Simulation summary

| Formula | System | Theory | Remark | Result |
|---|---|---|---|---|
| a-In–Ga–Zn–O with cation ratio In:Ga:Zn = 1:1:4 | Zn atom (bonded to 4 O at 1.89 to 2.05 Å), non-defective cell, melt-quench realization 2 | HSE06 on r2SCAN geometries | such values missed their lab check; a learned potential made the glass | C_Q (e²qQ/h) of ⁶⁷Zn -23.0 MHz |
| non-polar orthorhombic (Pbcn) HfO2 with Ce on 6.25% of the cation sites, with the dopants filling adjacent cation planes in turn, normal to the polar phase's c axis | stress-free, Hf30Ce2O64 cell | LDA | - | smallest of the three pseudocubic lattice parameters 4.935 Å; intermediate pseudocubic lattice constant 5.151 Å; longest pseudocubic axis 5.607 Å |
| Pca2₁ ZrO2 with 6.25% Ti on the cation sites | (111) film, equibiaxial strain +2%, one SQS realization, cell contents Zr30Ti2O64 | r2SCAN+rVV10 | - | effective coordination of Ti atoms 5.4; d_mean(Ti), bond length 1.978 Å; effective coordination of Zr atoms 6.5; d_mean(Zr), bond length 2.146 Å; effective coordination of O atoms 3.2; d_mean(O), bond length 2.133 Å |
| bare rutile TiO2(110) with atomic N adsorbed | adsorbate surface density 0.87 × 10¹⁸ m⁻² | RPBE-D3//r2SCAN+rVV10 | not checked against measurements; depends on the slab's thickness; at best metastable, as a reacted form is lower in r2SCAN+rVV10 | adsorbate binding energy E_b (more negative = stronger binding) -1.17 eV; E_ads (vs. ½ N2) 3.89 eV |
| amorphous phase of Hf2Si2O5N2 | reaction Si-N + H2O → Si-OH + H-N of one molecule with one Si-N bond, at one 1.7 Å bond picked as typical, with the attacked Si bonded to 2 O and 2 N, and the leaving N to 3 Si at angles of 122° and 123° to the bond, in the product | r2SCAN+rVV10 | a learned potential made the glass; other bonds change too; the attacked bond doesn't fully break | Si–N distance (attacked atom to leaving atom) 1.87 Å; interatomic distance from the attacked Si center to the O of the reacting molecule 1.78 Å; distance between the O of the molecule and the transferred H 3.55 Å; distance between the leaving N and the transferred H 1.03 Å |
| AlHF adsorbed on RhAl(110) exposing both Al and Rh atoms | - | rev-vdW-DF2 | a bond is so stretched that an adsorbate may be little more than its pieces | Bader charge on the adsorbate (net) 0.82 e; adsorption-induced work function change at a coverage of one adsorbate per 1.01 nm² 0.36 eV; highest harmonic vibrational frequency of the adsorbate 1761 1/cm |
| pristine Cu(111) | B atom (bonded to 3 Cl, and to 3 Cu of the surface) of intact adsorbed BCl3, adsorbed at a surface density of 1.14 × 10¹⁴ per cm² | r2SCAN on r2SCAN+rVV10 geometries | - | ground-state QTAIM charge of B 1.38 e; final-state Bader charge of B, including the core-hole charge 0.16 e; increase in the adsorbate's Bader electron population with the core hole (an overestimate of the charge transfer) 0.94 |
| anatase TiO2/SiO2 (001) superlattice | 2 and 2 cation planes in turn, stress-free, space group P21/m, the ideal anatase cell's axes a ≤ b, single domain at 0 K and fixed strain | r2SCAN+rVV10 with PBEsol's Born charges and ε∞ | this method missed its lab check | minimum eigenvalue of the total (electronic + ionic) dielectric tensor 10.3; middle eigenvalue of the static dielectric tensor 15.8; largest principal component of the total (electronic + ionic) static dielectric tensor 16.6 |
| m-hafnium(IV) oxide | Ir replacing Hf, total magnetization (μB): 0 for q = -1, 1 for q = -2 | r²SCAN | a lower electronic state was found; one charge is never the lowest (negative U); such values missed their lab check | lattice relaxation energy in charge state -1, starting from the relaxed structure of charge state -2 3.12 eV |
| amorphous SiO2 on rutile SnO2(101) | O atom (bonded to 2 Si at 1.59 to 1.60 Å with an angle of 142°; 5.5 Å into the amorphous SiO2 from the interface) in a stack | PBEsol ΔSCF on HSE06 geometries | atoms' shifts narrowly missed their lab check; one small model of the interface; includes this model's interface dipole | core-level O 1s binding-energy shift (relative to the mean line inside the rutile SnO2) 1.00 eV; initial-state part of the O 1s shift (relative to the mean line inside the rutile SnO2) -0.88 eV; final-state (screening) part of the O 1s shift (relative to the mean line inside the rutile SnO2) 1.88 eV |
| gas-phase reaction ReBr(CO)5 → Re(CO)5 + Br | - | a collision-limit estimate on r2SCAN-D4//PBE0-D3(BJ) | not checked against measurements | maximum possible log10 k∞ at 200 °C, k∞ in s⁻¹ -15.6; maximum possible log10 k∞ at 300 °C, k∞ in s⁻¹ -9.9; maximum possible log10 k∞ at 400 °C, k∞ in s⁻¹ -5.9 |
| Si(100)-(2×1), with one OH and one H on each dimer, and every OH on the same side of the row | reaction O-[C3H9Si]* + Ru(EtCp)2 → O-Ru(EtCp)* + [C3H9Si]EtCp (Ru(EtCp)2 = bis(ethylcyclopentadienyl)ruthenium) at a full inhibitor layer of (dimethylamino)trimethylsilane (bound by SiMe3(NMe2) + H* → SiC3H9* + C2H7N; 3.4 per nm²), 1.18 nm² cell, gas at 10 Pa | transition-state theory on optB88-vdW//r2SCAN+rVV10 | not checked against measurements; crowded by its periodic images; from a constrained structure, not a true saddle; the final products' energy is unknown; with estimated vibrations | log10 of net reaction events per site per second at 150 °C, disregarding competing reactions -74.0; log10 of net reaction events per site per second at 250 °C, disregarding competing reactions -60.5; log10 of net reaction events per site per second at 350 °C, disregarding competing reactions -51.3 |
| gas-phase reaction WOBr → WO + Br | - | optB88-vdW//PBE0-D3(BJ) | not checked against measurements; spin-orbit coupling is treated only roughly; a ground state's spin is unsure | molar reaction enthalpy at 298 K 371.6 kJ/mol |
| β-moly disilicide | S replacing Si | HSE06 | an unsure finite-size correction; a charge may not be stable; this method missed its lab check | (2+/0) charge transition level above the VBM 0.16 eV; (2+/0) charge transition level below the CBM 0.38 eV |
| low-density a-InGaZnO4 (ρ = 5.53 g/cm³) | O atom (bonded to 2 Ga and 2 Zn at 1.91 to 2.16 Å), non-defective cell, melt-quench realization 4 | r2SCAN with semicore states | such values missed their lab check; a learned potential made the glass | ¹⁷O QCC (C_Q) 3.70 MHz |
| amorphous In-Ga-Zn oxide (In:Ga:Zn = 1:3:6) | O atom (of those within 4 Å) whose 1s level changes most at interstitial H (charge -1) | HSE06 on r2SCAN geometries | such values missed their lab check; a learned potential made the glass; some sites include a lasting rearrangement of the glass; most sites probably have a lower form | average absolute ¹⁷O quadrupole coupling constant C_Q for the 3 sites where O is bonded to 1 Ga and 3 Zn 2.77 MHz |